Simulation summary

1. amorphous SiO₂ with 4.1 OH groups/nm², N atom (in a molecule with no bond to the surface; bonded to 2 N; accepting an H bond from O) of intact adsorbed benzotriazole, adsorbed at an areal density of 0.69/nm²: r²SCAN+rVV10 (remark: one small patch, and a learned potential made the glass; the surface is metastable, as it has a lower form) minimum bond distance r_min(N–N) 1.30 Å, longest N–N bond 1.34 Å, H···acceptor distance of the hydrogen bond accepted from O 1.80 Å, vertical distance above the highest heavy atom of the adsorbate-free surface -0.2 Å